Calculated properties

Calculations on gaseous HfCl3(OtBu) (name: (tert-butoxo)trichlorohafnium) with ωB97M-V//ωB97X-D3(BJ) yield a Hf-centred 5d character of the orbital holding the additional electron in the structurally relaxed anion of 59 %, a Hf-centred 6s character of the orbital holding the additional electron in the structurally relaxed anion of 25 %, a Cl-centred 3p character of the orbital holding the additional electron in the structurally relaxed anion of 7 %, a proportion of the additional electron's orbital in the relaxed negative ion not described by the free atoms' occupied shells of 7 % and an rms radius of the anion orbital holding the extra electron after geometry relaxation of 1.8 Å.
With PBE0-D3(BJ)/SMD//B3LYP-D4 with 12 explicit outer waters, we obtain for the formation of [NbO(H3SiO4)(OH)2(H2O)2] and H2O from [NbO(OH)3(H2O)2] and H4SiO4 in aqueous solution (ligand, in any protonation state: silicate) (remark: not checked against measurements, and ωB97M-V/SMD's mean absolute error on binding constants is 1.8 log units) a log K at 25 °C of 2.8.
Calculations on the recoil ejection of SiH2 from the surface of H-terminated Si(100)-(2×1) (one H per dimer atom) after addition of 0.8 HCl per nm² (COM kick to SiH2 along the outward normal, 2 Si-Si bonds to slab, group's Si at depth 1.78 Å from topmost atom, A_cell = 1.18 nm², T = 0 K) with RPBE on r2SCAN geometries (remark: the same calculation in r2SCAN missed its lab check on differences between elements' cohesive energies) yield an energy cost of removing a neutral SiH2 group with both fragment and surface held rigid of 4.37 eV.
With ωB97X-D3(BJ), we obtain for gaseous In(vinyl)2 (name: divinylindium) a zero-point energy correction of 2.256 eV.
Calculations on a pair made of a tin dopant on a hafnium site and a missing oxygen atom (SnHf–VO) in monoclinic hafnium(IV) oxide (P2_1/c) (charge 0, on the O site with 3 Hf at 2.04 to 2.14 Å, atom: Sn with 5 O at 2.12 to 2.38 Å, part of the defect) with r2SCAN ΔSCF (remark: such values missed their lab check, which had only other elements) yield a Sn 3d core-level shift with respect to Sn_Hf in the 0 charge state of -0.74 eV, an initial-state component of the Sn 3d XPS chemical shift, referenced to tin substituting for hafnium in the 0 charge state of -0.43 eV and a final-state contribution to the Sn 3d core-level shift relative to Sn on the Hf site in charge state 0 of -0.31 eV.
With DFT-r2SCAN, we obtain for an H atom (neighbours Ga at 1.63 Å (which has 3 O), In at 1.89 Å (4 O); nearest O at 2.72 and 2.76 Å) at an O vacancy holding one H (charge 0; as H on metal; the missing O was bonded to 2 In and 1 Ga; nearest metals Ga at 1.7 Å, In at 1.9 Å, Ga at 3.3 Å, In at 3.4 Å and Zn at 3.7 Å) in amorphous InGaZnO4 with a low mass density of 4.75 g cm⁻³ (remark: not checked against measurements; a learned potential made the glass; this form is never the stable one in HSE06) an isotropic hyperfine coupling a_iso(¹H) of 8.5 MHz, a ¹H hyperfine coupling tensor principal component (smallest in magnitude) of 7.5 MHz, a principal value of A(¹H) with the second-largest magnitude of 8.0 MHz and a principal ¹H hyperfine coupling constant of greatest magnitude of 9.9 MHz.
Calculations on Ru(acac)(CO)2 adsorbed on Ru(0001) (acac: acetylacetonate) with rev-vdW-DF2 (remark: this method missed its lab check) yield an E_form using solid Ru and CH4, H2O and H2 gases as references of 6.25 eV.
With r2SCAN+rVV10//PBE0-D3(BJ), we obtain for the gas-phase reaction Zr(CH3O)(MeCp)2(CH3) → Zr(cyclo[C(CH2)CHCHCHCH])(MeCp)(CH3) + CH3OH (remark: the same calculation in ωB97M-V missed its lab check on main-group barriers; the saddle lies below the separated products) a one-step enthalpy of activation, 298 K of 172.8 kJ/mol.
With LAK on r2SCAN geometries, we obtain for an O atom (bonded to 1 In, 1 Ga and 2 Zn; 2.90 Å from the defect) at an O vacancy holding two H (charge 0; as two H on metals; the missing O was bonded to 4 In; nearest metals In at 2.1 Å, In at 2.2 Å, In at 2.6 Å, In at 2.6 Å and In at 3.3 Å) in amorphous In-Ga-Zn oxide (In:Ga:Zn = 4:2:3) (remark: such values missed their lab check; a learned potential made the glass) a nuclear quadrupole coupling constant C_Q of ¹⁷O of -1.91 MHz.
With ωB97M-V//ωB97X-D3(BJ), we obtain for the gas-phase dissociation AlI3⁻ → AlI2 + I⁻ (remark: not checked against measurements) a 0 K dissociation energy of 2.08 eV.
With PBEsol (partly with r2SCAN force constants) + T-matrix and Boltzmann transport, we obtain for a hydrogen dopant on a nitrogen site (HN) in aluminium nitride (AlN) (defect charge -1, 1 unpaired spin, H shifted off its lattice site, akin to an interstitial-vacancy complex, no phonon scattering by electrons or holes, 1E20 defects/cc, mean over crystal directions) (remark: the same calculation in r2SCAN missed its lab check on dopants that give free carriers; the defect's scattering is probably a little low; leaves out scattering by the defect's spin or reorientation; the change in the bonds probably reaches beyond the atoms calculated; from a small supercell, whose images affect the defect strongly) a κL (300 K, defect IFC perturbation only) of 102 W/m·K.
Calculations on an In atom (neighbours O at 2.08, 2.11, 2.12, 2.22 and 2.24 Å; nearest metal In at 3.27 Å; 4.89 Å from the defect) at an O vacancy (charge +1; the missing O was bonded to 3 In and 1 Zn; nearest metals In at 1.7 Å, Zn at 2.4 Å, In at 2.7 Å, In at 2.9 Å and In at 2.9 Å) in a-InZnO (In:Zn = 5:1) with DFT-r2SCAN (remark: not checked against measurements; a learned potential made the glass; it may ionize in a larger cell; this method's Ga and In couplings were 30 to 70% too small in two measured radicals; the isotropic part lacks core polarization; this form is never the stable one in HSE06) yield a ¹¹⁵In isotropic hyperfine coupling constant of 211 MHz, a ¹¹⁵In hyperfine coupling tensor principal component (smallest in magnitude) of 208 MHz, a middle eigenvalue of the In-115 hyperfine matrix (ordered by magnitude) of 208 MHz and a principal ¹¹⁵In hyperfine coupling constant of greatest magnitude of 217 MHz.
With DFT-r2SCAN, we obtain for 12.5 cat.% Si-doped tetragonal HfO2 (P42/nmc), dopants filling adjacent cation planes in turn normal to the polar-phase c axis (relaxed lattice, Hf28Si4O64 simulation cell) (remark: the same calculation in r2SCAN+rVV10 missed its lab check; the tetragonal cell is distorted, and is tetragonal only on average) an energy relative to the antipolar Pbca phase of -137.5 meV per formula unit.
Calculations on a full inhibitor layer of (dimethylamino)trimethylsilane (bound by SiMe3(NMe2) + H* → SiC3H9* + C2H7N) on amorphous Al2O3 with 7.2 OH per 100 Å² of surface (1.11 nm² supercell, coverage of 2.7 molecules/nm²) with r2SCAN+rVV10 (remark: one patch of a glass that a learned potential made; the slab has a lower form) yield a HOMO level of the slab relative to vacuum of -6.45 eV and an E_LUMO of the slab relative to E_vac of -2.37 eV.
Calculations on the nearest metal to an H on metal at interstitial H (charge -1) in amorphous In-Ga-Zn oxide (In:Ga:Zn = 1:3:6) with HSE06 ΔSCF on r2SCAN geometries (remark: not checked against measurements; a learned potential made the glass; without the cell's charged background, about 0.2 eV higher per unit of positive charge; some sites include a lasting rearrangement of the glass; most sites probably have a lower form) yield an average Ga 2p chemical shift at 7 gallium sites from the mean gallium binding energy in the defect-free film of -0.20 eV, a lowest shift in Ga 2p core-electron binding energy (ΔCEBE) among 7 gallium sites, measured from the gallium mean in the defect-free film of -0.54 eV, a Ga 2p BE shift vs. the defect-free film's Ga mean (highest of 7 sites occupied by Ga) of 0.18 eV, an average Zn 2p chemical shift at 9 zinc sites from the mean zinc binding energy in the defect-free film of 0.10 eV, a lowest shift in Zn 2p core-electron binding energy (ΔCEBE) among 9 zinc sites, measured from the zinc mean in the defect-free film of -0.23 eV and a Zn 2p BE shift vs. the defect-free film's Zn mean (highest of 9 sites occupied by Zn) of 0.69 eV.
Calculations on β-Ga2O3:Ce (C2/m) with [Ce] = 1.6×10²¹ cm⁻³ (4.17% of the Ga sites) (periodic supercell, dopant charge state q = 0, site next to 6 O, undoped r2SCAN cell parameters, site point group m, SOC not included) with DFT-r2SCAN (remark: not checked against measurements; dopant states pin the Fermi level, so the carrier count is an estimate) yield a magnetic moment per dopant atom of 0.81 Bohr magnetons, a local magnetization on Ce of 0.74 Bohr magnetons and a local magnetic moment on the neighbors of Ce of -0.04 Bohr magnetons.
Calculations on substitutional N at the O site in a-InGaZnO with In:Ga:Zn = 1:2:1 (in place of an O atom that had three Ga nearest neighbors at 1.82, 1.85 and 2.09 Å) with DFT-HSE06 (remark: a learned potential made the glass; not checked against measurements, and a related check on crystals missed; one site in one model) yield a reaction energy Er for occupying the vacant O site from ½N2 (charge state going from 0 to -1, electron chemical potential at the CBM, negative if downhill) of 0.17 eV and a reaction energy Er for occupying the vacant O site from ½N2 (charge state going from +2 to -1, electron chemical potential at the CBM, negative if downhill) of -0.99 eV.
Calculations on Ta on Hf's site next to interstitial O in HfZrO4 (Pc) (polar orthorhombic phase, Hf and Zr in alternate (001) planes, charge +1, at a 3-fold site of O, C1 symmetry, local vibrational mode: the only one, mainly a stretch of O-O) with PBEsol at r2SCAN's lattice (remark: its lab check passed, but had no case like this) yield a vibrational frequency in the harmonic approximation of 917 cm^-1.
Calculations on MoO(OH)* → MoO* + OH* on Mo(111) with RPBE//rev-vdW-DF2 (remark: no saddle was found on the path) yield an energy barrier of the proposed pathway from the adsorbed reactant of 0.42 eV.
Calculations on a nickel substitutional (NiC) in carbon (C) (Fd-3m) (lowest-energy configuration for each charge state) with DD-r2SCAN (remark: the spin is unsure) yield a (0/-1) level relative to the valence band maximum of 2.67 eV, a pressure dependence of the (0/-1) level above EV, d(ET − EV)/dP of 5 meV/GPa and a d(EC − ET)/dp, 0/-1 level of 0 meV/GPa. In experiments on C (diamond, Fd-3m), the defect level above the valence band is 3 eV (for Ni, substitutional Ni, 0/- transition (acceptor), photo-EPR).
Calculations on the (21-32) twin boundary in A3 Os with DFT-PBEsol (remark: the same calculation in r2SCAN missed its lab check) yield a grain-boundary energy, γGB of 2.683 J/m².
With a collision-limit estimate on ωB97M(2)//PBE0-D3(BJ), we obtain for the gas-phase reaction BMe2(Me-amd) → BMe2 + Me-amd (Me-amd: N,N'-dimethylacetamidinato) (remark: not checked against measurements) an upper-bound log10 k(p→∞) at 200 °C, with k in s⁻¹ of -35.6, an upper-bound log10 k(p→∞) at 300 °C, with k in s⁻¹ of -25.9 and an upper-bound log10 k(p→∞) at 400 °C, with k in s⁻¹ of -19.0.
Calculations on Rh(111) with one Rh atom 4.3 Å below the surface replaced by Al with rev-vdW-DF2 yield a z(Al) − z(top atoms of clean surface) of -4.35 Å, a displacement Δr of Al from its nominal lattice site of 0.01 Å, an Al–Rh nearest-neighbour distance of 2.67 Å, a net charge on aluminum (Bader partitioning) of 1.96 e and a maximum displacement of the host atoms of 0.03 Å.
Calculations on the reaction of HF with GeF3(OSiH3) in water to give SiH3(OH) and GeF4 (un-ionized molecules at 1 M in pure water, without explicit solvation) with PBE0-D3(BJ)/SMD//B3LYP-D4 (remark: checked against only a few measurements; the continuum hydrates HF too weakly) yield a Gibbs free energy of reaction at 25 °C of -2.0 kJ/mol.